Simulation summary

When inward transport of atomic hydrogen at the ScSi (010) facet terminated by scandium (axes c < a < b, 1.7 H atoms/nm², from its most stable site on the surface to that up to 2.15 Å deep) is calculated with r2SCAN+rVV10 on rescaled rev-vdW-DF2 geometries (remark: not checked against measurements), the effective barrier for the overall process, ZPE not included is 1.49 eV.